Computed values

ordered Sn0.25Ge0.75Se0.75Te0.25 (Pm) (+3.38% shear strain between [010] and [100]) was studied in LDA (remark: doubtful: the gap is so narrow that the bands may be inverted), where its orientationally averaged effective hole mass (harmonic average) equals 0.275 m₀.
Ga2B2P3Sb (R3m) (+4.5% biaxial strain in the (0001) plane) was studied in r2SCAN, where its orientationally averaged effective hole mass (harmonic average) equals 0.191 m₀, its energy difference ΔE with respect to the unstrained lattice equals 47.32 meV atom⁻¹ and its mean in-plane stress (negative in compression) equals 8.878 GPa.